Simulation summary

Q: What does r2SCAN+rVV10 give for amorphous B65Al35 oxide (remark: a learned potential made the glass)?
A: The harmonic specific heat at 500 K is 1.15 J/g·K and the harmonic specific heat at 600 K is 1.23 J/g·K.

Task: estimate the r2SCAN+rVV10 result for (HfO2)0.606(Ta2O5)0.143(SiO2)0.251 glass (remark: a learned potential made the glass).
Answer: harmonic specific heat at 500 K 0.374 J/g·K and harmonic specific heat at 600 K 0.389 J/g·K

Q: What does r2SCAN+rVV10 give for (In2O3)0.212(SnO2)0.424(GeO2)0.364 glass (remark: a learned potential made the glass)?
A: The harmonic specific heat at 500 K is 0.470 J/g·K and the harmonic specific heat at 600 K is 0.487 J/g·K.

Q: What does r2SCAN meta-GGA give for Fe71Ta20C9 glass (remark: a learned potential made the glass)?
A: The harmonic specific heat at 100 K is 0.176 J/g·K, the harmonic specific heat at 150 K is 0.233 J/g·K, the harmonic specific heat at 200 K is 0.264 J/g·K, the harmonic specific heat at 250 K is 0.282 J/g·K, the harmonic specific heat at 300 K is 0.294 J/g·K and the harmonic specific heat at 400 K is 0.306 J/g·K.

Q: What does r2SCAN+rVV10 give for Ge7Sb30Se56S7 glass (remark: a learned potential made the glass)?
A: The harmonic specific heat at 500 K is 0.279 J/g·K and the harmonic specific heat at 600 K is 0.280 J/g·K.

Task: estimate the r2SCAN+rVV10 result for Si0.75Ca0.25O0.683N0.711 glass (remark: a learned potential made the glass).
Answer: harmonic specific heat at 500 K 0.922 J/g·K and harmonic specific heat at 600 K 0.979 J/g·K

Q: What does r2SCAN+rVV10 give for Si50Te50 glass (at.%) (remark: a learned potential made the glass)?
A: The harmonic specific heat at 100 K is 0.184 J/g·K, the harmonic specific heat at 150 K is 0.228 J/g·K, the harmonic specific heat at 200 K is 0.257 J/g·K, the harmonic specific heat at 250 K is 0.275 J/g·K, the harmonic specific heat at 300 K is 0.287 J/g·K and the harmonic specific heat at 400 K is 0.300 J/g·K.

Q: What does r2SCAN+rVV10 give for (Bi2O3)0.305(Ta2O5)0.258(HfO2)0.438 glass (remark: a learned potential made the glass)?
A: The harmonic specific heat at 100 K is 0.124 J/g·K, the harmonic specific heat at 150 K is 0.173 J/g·K, the harmonic specific heat at 200 K is 0.211 J/g·K, the harmonic specific heat at 250 K is 0.239 J/g·K, the harmonic specific heat at 300 K is 0.259 J/g·K and the harmonic specific heat at 400 K is 0.285 J/g·K.

Q: What does r2SCAN+rVV10 give for (Al2O3)0.307(SiO2)0.458(TiO2)0.144(BaO)0.092 glass (remark: a learned potential made the glass)?
A: The harmonic specific heat at 100 K is 0.238 J/g·K, the harmonic specific heat at 150 K is 0.377 J/g·K, the harmonic specific heat at 200 K is 0.494 J/g·K, the harmonic specific heat at 250 K is 0.590 J/g·K, the harmonic specific heat at 300 K is 0.668 J/g·K and the harmonic specific heat at 400 K is 0.781 J/g·K.

Q: What does r2SCAN+rVV10 give for (Ga2O3)0.281(ZnO)0.561(In2O3)0.158 glass (remark: a learned potential made the glass)?
A: The harmonic specific heat at 500 K is 0.525 J/g·K and the harmonic specific heat at 600 K is 0.541 J/g·K.

Q: What does r2SCAN+rVV10 give for amorphous Al80P20 oxide (remark: a learned potential made the glass)?
A: The harmonic specific heat at 500 K is 0.993 J/g·K and the harmonic specific heat at 600 K is 1.05 J/g·K.

Task: estimate the r2SCAN+rVV10 result for (TiO2)0.586(ZrO2)0.366(Al2O3)0.047 glass (remark: a learned potential made the glass).
Answer: harmonic specific heat at 100 K 0.207 J/g·K, harmonic specific heat at 150 K 0.337 J/g·K, harmonic specific heat at 200 K 0.442 J/g·K, harmonic specific heat at 250 K 0.522 J/g·K, harmonic specific heat at 300 K 0.581 J/g·K and harmonic specific heat at 400 K 0.657 J/g·K

Task: estimate the r2SCAN meta-GGA result for amorphous Zr77Ni9P8Ta6 (remark: a learned potential made the glass).
Answer: harmonic specific heat at 500 K 0.276 J/g·K and harmonic specific heat at 600 K 0.277 J/g·K

Q: What does r2SCAN+rVV10 give for Sn10Sb14Te76 glass (remark: a learned potential made the glass)?
A: The harmonic specific heat at 100 K is 0.171 J/g·K, the harmonic specific heat at 150 K is 0.185 J/g·K, the harmonic specific heat at 200 K is 0.190 J/g·K, the harmonic specific heat at 250 K is 0.193 J/g·K, the harmonic specific heat at 300 K is 0.195 J/g·K and the harmonic specific heat at 400 K is 0.196 J/g·K.

Q: What does r2SCAN meta-GGA give for amorphous Fe61Co16B12Si11 (remark: a learned potential made the glass)?
A: The harmonic specific heat at 500 K is 0.494 J/g·K and the harmonic specific heat at 600 K is 0.502 J/g·K.

Q: What does r2SCAN+rVV10 give for Ge46Si17Te10Se27 glass (remark: a learned potential made the glass)?
A: The harmonic specific heat at 500 K is 0.335 J/g·K and the harmonic specific heat at 600 K is 0.338 J/g·K.

Task: estimate the r2SCAN+rVV10 result for Si15B22N31H32 glass (at.%, ρ = 1.967 g/cm³) (remark: a learned potential made the glass).
Answer: harmonic specific heat at 500 K 1.39 J/g·K and harmonic specific heat at 600 K 1.54 J/g·K

Task: estimate the r2SCAN meta-GGA result for Fe64Co18Ta8B10 glass (remark: a learned potential made the glass).
Answer: harmonic specific heat at 100 K 0.205 J/g·K, harmonic specific heat at 150 K 0.280 J/g·K, harmonic specific heat at 200 K 0.321 J/g·K, harmonic specific heat at 250 K 0.345 J/g·K, harmonic specific heat at 300 K 0.361 J/g·K and harmonic specific heat at 400 K 0.377 J/g·K

Q: What does r2SCAN meta-GGA give for amorphous Co72Ta11Fe10B7 (remark: a learned potential made the glass)?
A: The harmonic specific heat at 100 K is 0.194 J/g·K, the harmonic specific heat at 150 K is 0.261 J/g·K, the harmonic specific heat at 200 K is 0.296 J/g·K, the harmonic specific heat at 250 K is 0.316 J/g·K, the harmonic specific heat at 300 K is 0.329 J/g·K and the harmonic specific heat at 400 K is 0.343 J/g·K.

Task: estimate the r2SCAN+rVV10 result for Ag21Ge9As23Se47 glass (remark: a learned potential made the glass).
Answer: harmonic specific heat at 100 K 0.219 J/g·K, harmonic specific heat at 150 K 0.255 J/g·K, harmonic specific heat at 200 K 0.272 J/g·K, harmonic specific heat at 250 K 0.281 J/g·K, harmonic specific heat at 300 K 0.286 J/g·K and harmonic specific heat at 400 K 0.291 J/g·K

Task: estimate the r2SCAN+rVV10 result for (Al2O3)0.259(B2O3)0.18(SiO2)0.317(GeO2)0.245 glass (remark: a learned potential made the glass).
Answer: harmonic specific heat at 500 K 0.917 J/g·K and harmonic specific heat at 600 K 0.974 J/g·K

Q: What does r2SCAN+rVV10 give for Si0.81Al0.1B0.09O0.346N1.039 glass (remark: a learned potential made the glass)?
A: The harmonic specific heat at 500 K is 0.980 J/g·K and the harmonic specific heat at 600 K is 1.05 J/g·K.

Q: What does r2SCAN meta-GGA give for Fe65B22P13 glass (remark: a learned potential made the glass)?
A: The harmonic specific heat at 100 K is 0.235 J/g·K, the harmonic specific heat at 150 K is 0.344 J/g·K, the harmonic specific heat at 200 K is 0.414 J/g·K, the harmonic specific heat at 250 K is 0.459 J/g·K, the harmonic specific heat at 300 K is 0.489 J/g·K and the harmonic specific heat at 400 K is 0.525 J/g·K.

Q: What does r2SCAN meta-GGA give for Co75B25 glass (at.%) (remark: a learned potential made the glass)?
A: The harmonic specific heat at 100 K is 0.220 J/g·K, the harmonic specific heat at 150 K is 0.319 J/g·K, the harmonic specific heat at 200 K is 0.382 J/g·K, the harmonic specific heat at 250 K is 0.422 J/g·K, the harmonic specific heat at 300 K is 0.449 J/g·K and the harmonic specific heat at 400 K is 0.481 J/g·K.